Calculated properties

[r2SCAN+rVV10] bare platinum(111), HfCl4 adsorbed on a full inhibitor layer of pyridine (bound by pyridine → C5H4N* + ½ H2; 4.2 per nm²), less one molecule per cell,, A = 1.67 nm² per cell (remark: not checked against measurements; it binds more strongly between the inhibitors): molecular ΔE_ads (negative for binding) = -0.92 eV
[HSE06-D3(BJ)//r2SCAN+rVV10] Cl-covered α-cristobalite SiO2(101) (Cl coverage 4.9 nm⁻²), (cyclopentadienyl)tris(dimethylamido)hafnium adsorbed, A = 1.63 nm² per cell (remark: not checked against measurements): molecular ΔE_ads (negative for binding) = -0.71 eV
[rev-vdW-DF2//r2SCAN+rVV10] model of the native oxide film on cobalt, wurtzite CoO(0001) with bridging OH at a surface density of 5.7 nm⁻², HfCl4 adsorbed on a full inhibitor layer of butylphosphonic acid (bound by BuPO3H2 → PC4H10O3* + H*; 2.8 per nm²), A = 1.40 nm² per cell (remark: not checked against measurements; it binds more strongly between the inhibitors; this method nearly closes the oxide's gap): molecular ΔE_ads (negative for binding) = -1.31 eV
[optB88-vdW//r2SCAN+rVV10] clean (100) surface of TiN, bis(ethylcyclopentadienyl)ruthenium adsorbed on a full inhibitor layer of methanesulfonic acid (bound by MeSO3H → CH3SO3* + ½ H2; 5.6 per nm²), A = 1.78 nm² per cell (remark: not checked against measurements): molecular ΔE_ads (negative for binding) = -0.86 eV
[optB88-vdW//r2SCAN+rVV10] bare Mo(110), tris(tert-butoxy)(hydroxy)silane adsorbed on a full inhibitor layer of aniline (bound by aniline → C6H6N* + ½ H2; 2.6 per nm²), 1.54 nm² cell (remark: not checked against measurements): molecular ΔE_ads (negative for binding) = -1.17 eV
[optB88-vdW//r2SCAN+rVV10] bare iridium(111), MoCl5 adsorbed on a full inhibitor layer of aniline (bound by aniline → aniline*; 1.3 per nm²), A = 1.59 nm² per cell (remark: not checked against measurements): molecular ΔE_ads (negative for binding) = -3.83 eV
[rev-vdW-DF2//r2SCAN+rVV10] bare ruthenium(0001), H2O adsorbed on a full inhibitor layer of 2,2,6,6-tetramethyl-3,5-heptanedione (enol) (bound by Hthd → C11H19O2* + ½ H2; 1.9 per nm²), A = 1.57 nm² per cell (remark: r2SCAN+rVV10 missed its lab check on layers' densities and losses; the reference surface relaxed to a lower form): molecular ΔE_ads (negative for binding) = -1.19 eV
[rev-vdW-DF2//r2SCAN+rVV10] bare TiSi2(001) in the C54 phase, H2O adsorbed on a full inhibitor layer of 3-hexyne (bound by hexyne → C6H9* + H*; 2.6 per nm²), A = 1.57 nm² per cell (remark: r2SCAN+rVV10 missed its lab check on layers' densities and losses; the slab has a lower form): molecular ΔE_ads (negative for binding) = -0.22 eV
[HSE06-D3(BJ)//r2SCAN+rVV10] amorphous HfO2 surface with an OH density of 6.7 nm⁻², (cyclopentadienyl)tris(dimethylamido)zirconium adsorbed on a full inhibitor layer of (dimethylamino)trimethylsilane (bound by SiMe3(NMe2) + H* → SiC3H9* + C2H7N; 2.5 per nm²), A = 1.19 nm² per cell (remark: not checked against measurements; one patch of a glass that a learned potential made): molecular ΔE_ads (negative for binding) = -0.90 eV
[rev-vdW-DF2//r2SCAN+rVV10] Ge(100)-(2×1):H with one H per dimer atom, Si2H6 adsorbed, A = 1.28 nm² per cell (remark: not checked against measurements): molecular ΔE_ads (negative for binding) = -0.34 eV
[r2SCAN+rVV10] bare Cu(111), bis(ethylcyclopentadienyl)ruthenium adsorbed on a full inhibitor layer of isopropanol (bound by iPrOH → C3H7O* + ½ H2; 3.4 per nm²), less one molecule per cell,, 1.48 nm² cell (remark: not checked against measurements): molecular ΔE_ads (negative for binding) = -1.04 eV
[rev-vdW-DF2//r2SCAN+rVV10] amorphous Al2O3 surface with an OH density of 7.2 nm⁻², H2O adsorbed on a full inhibitor layer of butylphosphonic acid (bound by BuPO3H2 + OH* → PC4H10O3* + H2O; 5.4 per nm²), A = 1.11 nm² per cell (remark: r2SCAN+rVV10 missed its lab check on layers' densities and losses; one patch of a glass that a learned potential made; the reference surface relaxed to a lower form; the slab has a lower form): molecular ΔE_ads (negative for binding) = -0.30 eV
[rev-vdW-DF2//r2SCAN+rVV10] bare tungsten(110), triethylaluminium adsorbed on a full inhibitor layer of butanethiol (bound by BuSH → C4H9S* + ½ H2; 6.1 per nm²), less one molecule per cell,, A = 1.48 nm² per cell (remark: not checked against measurements; its electronic state is in doubt; the reference layer relaxed to a lower form): molecular ΔE_ads (negative for binding) = -0.51 eV
[RPBE//r2SCAN+rVV10] disordered RuO2 layer on Ru(0001), with 3.8 OH per nm² (a model of ruthenium's native oxide), (cyclopentadienyl)trimethoxohafnium adsorbed, 1.57 nm² cell (remark: not checked against measurements; includes a change of the surface's moments; includes a rearrangement of the surface; its electronic state is in doubt; one patch of a glass that a learned potential made): molecular ΔE_ads (negative for binding) = 0.49 eV
[ωB97M-V//r2SCAN+rVV10] amorphous Si2N2O surface model with NH2, OH and NH groups at respective areal densities of 1.7, 3.4 and 3.4 nm⁻², bis(ethylcyclopentadienyl)ruthenium adsorbed on a full inhibitor layer of (dimethylamino)trimethylsilane (bound by SiMe3(NMe2) + H* → SiC3H9* + C2H7N; 2.5 per nm²), less one molecule per cell,, A = 1.18 nm² per cell (remark: not checked against measurements; one patch of a glass that a learned potential made; the slab has a lower form): molecular ΔE_ads (negative for binding) = -0.91 eV
[optB88-vdW//r2SCAN+rVV10] GaN(0001), with OH on three in four of the top Ga atoms and H2O on the rest, bis(ethylcyclopentadienyl)ruthenium adsorbed, 1.05 nm² cell (remark: not checked against measurements; the polar slab has an unscreened field; the slab has a lower form): molecular ΔE_ads (negative for binding) = -1.00 eV
[r2SCAN+rVV10] clean CoSi2(111) surface with Si-Co-Si trilayer termination, aniline adsorbed, A = 1.10 nm² per cell (remark: not checked against measurements): molecular ΔE_ads (negative for binding) = -1.30 eV
[rev-vdW-DF2//r2SCAN+rVV10] β-Si3N4(0001) with 6.0 OH and 6.0 NH per nm², carrying the product of O-H* + MoCp2H2 → O-MoH(C5H5)2* + H2, H2 adsorbed, A = 1.50 nm² per cell (remark: not checked against measurements; the slab has a lower form): molecular ΔE_ads (negative for binding) = -0.08 eV
[optB88-vdW//r2SCAN+rVV10] bare cobalt(0001), dicarbonyl(cyclopentadienyl)cobalt adsorbed on a full inhibitor layer of aniline (bound by aniline → C6H6N* + ½ H2; 2.0 per nm²), A = 1.47 nm² per cell (remark: not checked against measurements; the inhibitors move aside, over an unknown barrier): molecular ΔE_ads (negative for binding) = -0.94 eV
[HSE06-D3(BJ)//r2SCAN+rVV10] hydroxylated m-ZrO2(-111) surface (4.5 bridging OH/nm²), MoCl5 adsorbed on a full inhibitor layer of ethanol (bound by EtOH + OH* → C2H5O* + H2O; 4.5 per nm²), less one molecule per cell,, A = 1.33 nm² per cell (remark: not checked against measurements; includes a rearrangement of the surface): molecular ΔE_ads (negative for binding) = -2.07 eV
[rev-vdW-DF2//r2SCAN+rVV10] amorphous MoO3 with 4.1 OH per nm² (a model of molybdenum's native oxide), (1-ethyl-1,4-cyclohexadiene)(ethylbenzene)ruthenium adsorbed, 1.46 nm² cell (remark: not checked against measurements; one patch of a glass that a learned potential made): molecular ΔE_ads (negative for binding) = -1.85 eV
[HSE06-D3(BJ)//r2SCAN+rVV10] amorphous WO3 with 4.1 OH per nm² (a model of tungsten's native oxide), MoCl5 adsorbed on a full inhibitor layer of ethanol (bound by EtOH + OH* → C2H5O* + H2O; 3.4 per nm²), less one molecule per cell,, 1.46 nm² cell (remark: not checked against measurements; one patch of a glass that a learned potential made): molecular ΔE_ads (negative for binding) = -1.14 eV
[r2SCAN+rVV10] Cu2O(100) with 5.6 bridging OH per nm² (a model of copper's native oxide), carrying the product of O-H* + Mo(NtBu)2(NMe2)2 → O-Mo(NtBu)2(NMe2)* + HNMe2, H2 adsorbed, A = 1.43 nm² per cell (remark: not checked against measurements): molecular ΔE_ads (negative for binding) = -0.10 eV
[r2SCAN+rVV10] (0001) face of 4H-SiC with a single hydrogen atom on every outermost silicon, MoCl5 adsorbed, A = 0.98 nm² per cell (remark: not checked against measurements; on the hexagonally stacked one of this polytype's two terraces): molecular ΔE_ads (negative for binding) = -0.36 eV